Simulation summary

ωB97M-V/SMD//B3LYP-D4 run on intermediate in the aqueous oxidation of the Si-Ge bond of Si(GeH3)(OH)2-GeH3 (a cluster model of SiGe) by H2O2, 1 further explicit water, etchant at 1 mol/L, multistep oxidation; at this point: adduct finished: Si-Ge Wiberg bond order (bond to the leaving group) = 0.77, intrinsic atomic orbital charge on the central Si = 1.21 e, intrinsic atomic orbital charge on the leaving Ge = 0.09 e
r2SCAN+rVV10 run on six-coordinated surface site of ScF3(100), reaction Sc* + 3 F* + 3 Ga(NMe2)3(g) → Sc vacancy + Sc(NMe2)3(g) + 3 GaF(NMe2)2(g) at a top Sc atom (originally bonded to 6 F), surface unit cell of 1.62 nm² (remark: this method missed its lab check on which materials etch; includes a rearrangement of the surface; the vacancy's form may be peculiar to r2SCAN+rVV10) finished: overall reaction energy per atom removed = 6.47 eV
RPBE run on intergranular diffusion of Si along the Σ5 (310)[001] symmetrical tilt boundary in fcc Al (remark: the same calculation in r2SCAN missed its lab check) finished: energy of the substitutional Si above the most stable state of Si there = 0.00 eV, energy of the pair of substitutional Si and a vacancy on Al sites above the most stable state of Si there = 0.43 eV, energy of the Si interstitial or interstitialcy above the most stable state of Si there = 0.12 eV
RPBE ΔSCF on r2SCAN+rVV10 geometries run on clean Cu(111), N atom (in CH3N; bonded to C, and to 3 Cu of the surface) of the adsorbed product of the step NMe2* → NMe* + CH3* (earlier: NMe2 is adsorbed alone), adsorbate coverage of 1.14 per nm² (remark: not checked against measurements; the product may have lower forms) finished: core-level N 1s binding-energy shift (relative to N bonded to H and 2 C in gaseous HNMe2, after adding the adsorbate-free surface's work function) = -3.65 eV
r²SCAN run on CdSe (P63mc), wurtzite structure, in shear on (0001) along [1-100], other stresses relaxed finished: shear modulus (at small strain) = 12.9 GPa
r2SCAN+rVV10 run on clean Ru(0001), band of the symmetric C-H stretch of CH3 bonded to C (2 modes per cell) at the reacting site after the step ZnEt* → Zn* + Et* (earlier: ZnEt2 dissociates at its bond to Et), 1.0 nm² supercell (remark: such values missed their lab check in r2SCAN+rVV10; the product may have lower forms) finished: harmonic wavenumber (intensity-weighted mean) = 2985 cm-1, anharmonic wavenumber (Morse estimate) = 2849 cm-1, harmonic wavenumber with D in place of H = 2145 cm-1
DD-r2SCAN run on 4H-SiC (P63mc), Be on Si's site next to interstitial H, in its lowest form at each charge (remark: its two charges lie on unlike sites or axes; not checked against measurements) finished: transition level above valence band (0/-1) = 0.47 eV, pressure coefficient of the transition level's height above the valence band (0/-1) = -1 meV/GPa, pressure coefficient of the transition level's depth below the conduction band (0/-1) = 4 meV/GPa
HSE06 (relaxed in HSE06) run on interstitial H in amorphous In2O3 (in cells of 150 atoms), 150-atom sample no. 3 (remark: a learned potential made the glass; the activation energy is too high, to judge by measurements on In-Ga-Zn oxides) finished: long-range migration barrier from the deepest site (charge +1) = 1.29 eV
PBEsol ΔSCF on r2SCAN+rVV10 geometries run on OH-terminated m-HfO2(-111) (terminal OH: 2.3 nm⁻², bridging OH: 2.3 nm⁻²), surface Hf atom (bonded to 6 O, and to I of the adsorbate; 1.6 Å below the adsorbate-free surface's top heavy atom; one of 3 alike) beside intact adsorbed TiI4, adsorbate coverage of 0.76 per nm² (remark: its lab check passed, but had no case like this; a bond of the surface opens; less sure for a transition metal in a compound) finished: core-level Hf 4f7/2 binding-energy shift (relative to the substrate's own line) = 0.12 eV
r²SCAN run on SiGe:Mg (F-43m, N_Mg = 7.3×10²⁰ cm⁻³, 3.12% of Si sites), non-SOC calculation, ordered alloy host at its undoped r2SCAN lattice constants, periodic neutral impurity array (remark: not checked against measurements) finished: energy of the conduction valley at L relative to the band edge (undoped host) = 0.421 eV, change on doping in the energy of the conduction valley at L relative to the band edge = 0.016 eV
harmonic transition-state theory on RPBE//rev-vdW-DF2 run on SiH2I2(ads) → SiHI2(ads) + H(ads) on TaSi2(10-12) (Si termination, Si precoverage 11.8 nm⁻²), 1.53 nm² surface supercell finished: log10 of the backward rate constant in s⁻¹ (300 °C, per site at unit coverages) = -1.5, log10 of the reaction probability per collision from the gas (300 °C) = -10.4
r²SCAN run on Ga1 N1 (F-43m), under [100] uniaxial tensile stress (remark: past the first instability in r2SCAN) finished: lowest phonon frequency (over a small supercell's wavevectors without the translations, negative if imaginary, at 35% tensile strain) = -5.91 THz, lowest phonon frequency (over a small supercell's wavevectors without the translations, negative if imaginary, at 37.5% tensile strain) = -8.72 THz
r2SCAN on r2SCAN+rVV10 geometries run on OH-terminated anatase TiO2(001) (4.7 terminal OH nm⁻²), O atom (bonded to O and 3 Ti of the surface) of adsorbed atomic O, adsorbate coverage of 0.78 per nm² (remark: the real surface's full reconstruction is left out; a bond of the surface opens; less sure, as electrons probably drifted into a level that the hole pulls down) finished: Bader charge of O (with the core hole, counting its charge) = -0.41 e, adsorbate's gain of Bader electrons with the core hole (which overstates the charge transfer) = 0.75
optB88-vdW//rev-vdW-DF2 run on the reaction Si2Cl6* → SiCl2SiCl3* + Cl* on Ni/Si-terminated NiSi(111) precovered with 1.9 Me-amd per nm², 1.54 nm² cell, Me-amd: N,N'-dimethylacetamidinate (remark: the same calculation in rev-vdW-DF2 missed its lab check on clean surfaces' barriers; the search may have missed a lower arrangement of the layer) finished: activation barrier from the adsorbed reactant = 0.47 eV, energy of the transition state relative to the gas-phase reactant = -0.45 eV
DD-PBE0 on HSE06 geometries run on α-Al2O3, F–F complex (FO–FO), charge -1, spin 1/2, about C1 symmetry, nucleus: Al with 5 O at 1.84 to 2.06 Å, 2.61 Å from the atom with the most spin (remark: this charge is never the stable one; the isotropic part lacks core polarization) finished: isotropic ²⁷Al hyperfine coupling a = 551 MHz, axial ²⁷Al hyperfine coupling b (A∥ = a + 2b) = 22.3 MHz
HSE run on wurtzite ZnO (P63mc), Li on Zn's site next to Mg on Zn's site, charge 0, spin 1/2, about Cs symmetry, nucleus: Zn with 4 O at 1.94 to 2.01 Å, 2.01 Å from the atom with the most spin, mean of 2 alike (remark: the isotropic part lacks core polarization) finished: isotropic ⁶⁷Zn hyperfine coupling a = -20.8 MHz, axial ⁶⁷Zn hyperfine coupling b (A∥ = a + 2b) = -2.11 MHz